Task: estimate the r2SCAN meta-GGA result for Cu₂PtRuO₅ in P1̄, No. 2.
Answer: largest local moment 0.85 μB and saturation magnetization 0.00 T

Task: estimate the r2SCAN+rVV10 result for SnC in P2₁/m, No. 11.
Answer: formation enthalpy 0.07 eV/atom

Q: What does r2SCAN meta-GGA give for the VRh(1 1 0) surface in Pm3̄m, No. 221?
A: The electron work function is 4.69 eV.

Task: estimate the HSE06 hybrid DFT result for Ni₂SiO₅ in P1̄, No. 2.
Answer: magnetization M 0.00 μB per atom